Simulation summary

We ran r²SCAN+U on Nd4Ni3O8 (space group I4/mmm) and found that its largest local spin moment inside an atomic sphere, neglecting 4f moments is 1.38 μB.
When A-site-ordered perovskite Cu3Fe4NdO12 is calculated with r²SCAN+U, the largest local spin moment inside an atomic sphere, neglecting 4f moments is 3.91 μB and the energy by which the best altermagnetic configuration is favored over the best non-altermagnetic one is -55 meV per magnetic atom.
When intermetallic HoCr4Al8 (space group I4/mmm) is calculated with DFT-r2SCAN, the largest local spin moment inside an atomic sphere, neglecting 4f moments is 2.87 μB and the energy by which the best altermagnetic configuration is favored over the best non-altermagnetic one is -205 meV per magnetic atom.
We ran DFT-r2SCAN on the dysprosium cobalt boride DyCo4B4 (space group P42/nmc) and found that its largest local spin moment inside an atomic sphere, neglecting 4f moments is 0.78 μB and its energy by which the best altermagnetic configuration is favored over the best non-altermagnetic one is -32 meV per magnetic atom.
When intermetallic NdMn12 (space group I-4m2) is calculated with DFT-r2SCAN, the largest local spin moment inside an atomic sphere, neglecting 4f moments is 3.81 μB and the energy by which the best altermagnetic configuration is favored over the best non-altermagnetic one is -17 meV per magnetic atom.
We ran DFT-r2SCAN on Nd4Mg3Co2 (space group P2/m) and found that its largest local spin moment inside an atomic sphere, neglecting 4f moments is 1.35 μB.
We ran DFT-r2SCAN on intermetallic Er2FeGa8 (space group P4/mmm) and found that its largest local spin moment inside an atomic sphere, neglecting 4f moments is 2.00 μB.
When Tb3Co2Ge3 (space group Cmcm) is calculated with DFT-r2SCAN, the largest local spin moment inside an atomic sphere, neglecting 4f moments is 1.33 μB and the energy by which the best altermagnetic configuration is favored over the best non-altermagnetic one is -45 meV per magnetic atom.
We ran r²SCAN+U on the barium erbium iron oxide BaErFe4O7 (space group C2) and found that its largest local spin moment inside an atomic sphere, neglecting 4f moments is 3.54 μB and its energy by which the best altermagnetic configuration is favored over the best non-altermagnetic one is -126 meV per magnetic atom.
When the cesium samarium uranium selenide Cs2Sm2USe6 (space group C2/m) is calculated with r²SCAN+rVV10, the largest local spin moment inside an atomic sphere, neglecting 4f moments is 1.98 μB.
When the dysprosium technetium oxide Dy2Tc2O7 (space group Fd-3m) is calculated with DFT-r2SCAN, the largest local spin moment inside an atomic sphere, neglecting 4f moments is 1.70 μB and the energy by which the best altermagnetic configuration is favored over the best non-altermagnetic one is -6.6 meV per magnetic atom.
When the holmium chromium germanide HoCr6Ge6 (space group Amm2) is calculated with DFT-r2SCAN, the largest local spin moment inside an atomic sphere, neglecting 4f moments is 2.80 μB.
We ran DFT-r2SCAN on MgZn2-type Ru2Sm and found that its largest local spin moment inside an atomic sphere, neglecting 4f moments is 0.40 μB.
We ran DFT-r2SCAN on double perovskite IrNaNd2O6 and found that its largest local spin moment inside an atomic sphere, neglecting 4f moments is 0.83 μB and its energy by which the best altermagnetic configuration is favored over the best non-altermagnetic one is -11 meV per magnetic atom.
When NdCo3Ga2 (space group P6/mmm) is calculated with DFT-r2SCAN, the largest local spin moment inside an atomic sphere, neglecting 4f moments is 1.85 μB.
When the promethium cobalt chloride Pm6CoCl10 (space group P-1) is calculated with r²SCAN+rVV10, the largest local spin moment inside an atomic sphere, neglecting 4f moments is 0.44 μB.